Calculated properties

At the r²SCAN with HSE06 band edges level, the InAs(100)/Gd₃Si₅ interface (remark: this method failed a lab check: a barrier's change between two contacts on one III–V crystal; this method failed a lab check: a barrier's change between two nitrides or other such compounds on Si or Ge; 4f levels left out) shows an E_c − E_F at the interface of -0.703 eV and an E_F − E_v at the interface of 0.952 eV. According to r²SCAN+rVV10 with HSE06 band edges, P213 CoSi(100) on Fm-3m LiBr(100) (remark: this method failed a lab check: a barrier's change between two metals on one substrate) has an E_c − E_F at the interface of 2.59 eV and an E_F − E_v at the interface of 3.54 eV. According to r²SCAN+rVV10 with HSE06 band edges, orthorhombic FeAl₃Si₂(001) deposited on tetragonal CdZnTe₂(001) [zincblende (100)], fit 3 (remark: this method failed a lab check: a barrier's change between two metals on one substrate) has an E_c − E_F at the interface of 0.178 eV and an E_F − E_v at the interface of 1.35 eV. At the r²SCAN+rVV10 with HSE06 band edges level, Pb(001) bonded to rock salt-type LiCl(110) shows an E_c − E_F at the interface of 3.84 eV.